Simulation summary

When the (010) surface plane of FeB-type lanthanum monosilicide (5.9 Å thick film) is calculated with DFT-PBEsol, the ⟨d_NN⟩ is 2.753 Å, the slab thickness between the outermost nuclei is 4.059 Å and the shortest interatomic distance is 2.392 Å.
When a two-dimensional (2D) nanosheet of trigonal SnSSe (P3m1, trigonal) (2 ML) is calculated with PBE+D3(BJ), the EA is 5.16 eV.
We ran DFT (r2SCAN) on orthorhombic CsKAg2TiTe4 (Pma2, orthorhombic) and found that its E_form is -0.85 eV atom⁻¹.
We ran DFT-PBEsol on monoclinic MnRuP2 (P21/m, monoclinic) and found that its mean atomic volume is 12.0 Å³/atom.